First-principles data

Task: estimate the r²SCAN result for the LiGd₂RuO₆ (113̄) surface (#14).
Answer: surface energy 1.22 J/m2

Task: estimate the PBEsol result for the B20 RhSi (210) surface.
Answer: surface energy 1.89 J/m2

Task: estimate the r²SCAN result for the (112) surface of YAuIn2 (Cmcm).
Answer: surface energy 0.87 J/m2

Q: What does r2SCAN+rVV10 give for the (31-42) surface of ternary skutterudite Ge3Ir2Se3 (R-3)?
A: The surface energy is 1.39 J/m2.

Task: estimate the r²SCAN result for the (010) surface of YGe2 (Cmmm).
Answer: surface energy 0.58 J/m2

Q: What does r²SCAN give for the Ti₈Al₄CN₃ (011̄2) surface (#164)?
A: The surface energy is 2.12 J/m2.

Task: estimate the r2SCAN+rVV10 result for the Ca₃In₂As₄ (100) surface (#58) (remark: may be polar).
Answer: surface energy 0.83 J/m2

Q: What does r²SCAN give for the (20-1) surface of RbAlTi3O8 (Cm)?
A: The surface energy is 0.59 J/m2.